Simulation summary

ZrAg2In (110) surface [Fm-3m, No. 225], film 4.7 angstroms in thickness | HSE06 | computed band gap: 0.00 eV
LaPdCuSn2 (100) surface [P4/nmm, No. 129], film 9.0 angstroms in thickness | rev-vdW-DF2 | work function: 4.13 eV
SrAu2AgZn2 [P-3m1], neutral Au interstitial, 36-atom cell | r²SCAN+D3(BJ)-ATM | density of states within about 0.4 eV of the Fermi level: 0.368 states/eV per atom
Fe2CoNi3 [Cmmm], (010) surface, 5.2 Å film | PBEsol+DMFT | largest lasting moment of a d shell in the paramagnet: 2.730 μB | largest instantaneous moment of a d shell: 2.875 μB
NiB [Cmcm], O substituting for B, 12.5% O | HSE06 | density of states within about 0.4 eV of the Fermi level: 0.214 states/eV per atom
Ba6ZnHg2In3 [Immm, No. 71] | PBEsol | mean distance from Hg to its 8 nearest neighbours: 3.578 Å
Si3Ge2Sn [Pm, No. 6], neutral tin vacancy defect (v(Sn)) (next to 1 Ge and 3 Si), supercell size: 24 atoms, reference: pure elements | r²SCAN | formation energy: 1.62 eV
Mg4TeSeCl4 [C2/m, No. 12] | r²SCAN+D4 | hole mass (harmonic mean over directions): 0.411 m_e
Ti3C2N [Immm, No. 71] | r²SCAN-L (remark: doubtful: it includes the strain energy of another functional's geometry) | formation energy: -1.34 eV per atom
Ta5NbW3Ru3 [Pm], neutral Ta-on-Ru antisite (site 3 of 3), 24-atom cell, from the pure elements | r²SCAN+D3(BJ) | formation energy: 1.01 eV
MgHg2SeTe2 (010) surface [Cm, No. 8], film 4.5 angstroms in thickness | HSE06 | surface energy: 0.15 J/m²
Ba2CuZn (10-11) surface [P63/mmc, No. 194], film 11.2 angstroms in thickness | PBEsol | surface energy: 0.64 J/m²
IrSnSe (010) surface [P21/c, No. 14], film 9.5 angstroms in thickness | PBEsol | surface energy: 1.27 J/m²
HfNbPd, (100)-oriented film, ~8 Å thick, indexed on the ordered crystal's axes | PBEsol | work function: 3.76 eV
Mg6Pt5Au [P2/m, No. 10], silver at the magnesium position (Ag(Mg)) (next to 2 Au, 4 Mg and 6 Pt), 1 out of 12 | SOGGA11 (remark: doubtful: it includes the strain energy of another functional's geometry) | substitution energy: 1.36 eV
ScCoPtGa [F-43m, No. 216] | WC | magnetic moment: 0.24 μB per atom
Ti2CuAl3 [P3m1, No. 156], platinum at the copper position (Pt(Cu)), 1 out of 4 | r²SCAN | density of states within about 0.4 eV of the Fermi level: 0.682 states/eV per atom
Mg2AuAg [P4/mmm], Ca substituting for Mg, 1 in 16 | HSE06 | density of states within about 0.4 eV of the Fermi level: 0.260 states/eV per atom
Fe5Sb4 [I4/m], (110) surface, 19.6 Å film | PBEsol | mean distance to the nearest neighbour: 2.487 Å | distance between the film's outermost nuclei: 17.92 Å | shortest distance between two atoms: 2.376 Å
Ga5N3S3 [Pmm2, No. 25] | PBEsol | volume: 14.8 Å³ per atom
ordered Mg0.5Cd0.5SnF6 [I4/mmm, No. 139] | r²SCAN (remark: doubtful: the cell and its end members may not have kept one structure) | energy of mixing from MgSnF6 and CdSnF6 in the P4/mmm structure: -11.44 meV/atom
AgZnGa [P3m1, No. 156], germanium at the gallium position (Ge(Ga)), 1 out of 9 | WC (remark: doubtful) | density of states within about 0.4 eV of the Fermi level: 0.336 states/eV per atom
CaNi2In2 [C2/m] | PBEsol | formation energy: -0.27 eV per atom
Zr3Co8Ni [Cm], neutral Zr vacancy (next to 12 Co and 4 Zr), 36-atom cell, from the pure elements | r²SCAN | formation energy: 2.10 eV